{"formula": "alpha-Al2O3", "sg": "R-3c", "case": "Ca on Al's site next to Zn on Al's site, charge -1, spin 1/2, about C1 symmetry, nucleus: Al with 6 O at 1.82 to 1.97 Å, 1.97 Å from the atom with the most spin", "xc": "HSE06 hybrid DFT", "²⁷Al nuclear quadrupole coupling constant (NQCC) [MHz]": 3.53, "asymmetry parameter of the electric-field-gradient (EFG) tensor": 0.42, "Voronoi spin population of the atom [electrons]": -0.008, "PAW-sphere s spin population of the atom [electrons]": -0.002, "integrated p spin density inside the atomic PAW sphere [electrons]": -0.004, "atomic d spin population ρd (PAW sphere) [electrons]": -0.002}
{"formula": "wurtzite AlN", "sg": "P63mc", "case": "Sb on N's site, charge -1, spin 1/2, about Cs symmetry, nucleus: Al with 3 N at 1.92 to 1.93 Å, 1 Sb at 2.41 Å and 2 Al at 2.61 to 2.63 Å, with the most spin", "xc": "DD-PBE0 on HSE06 geometries", "²⁷Al nuclear quadrupole coupling constant (NQCC) [MHz]": -6.38, "Voronoi spin population of the atom [electrons]": 0.294}